First-principles data

With DFT (r2SCAN), we obtain for the C vacancy (V_C) near the SiO2/4H-SiC(11-20) interface (in 4H-SiC, 0.7 Å from interface 1, site coordinated by 4 Si) (remark: one site in one model; includes a wider rearrangement of the stack; the same calculation in HSE06 missed its lab check) a -1/-2 CTL referenced to the 4H-SiC VBM of 2.57 eV.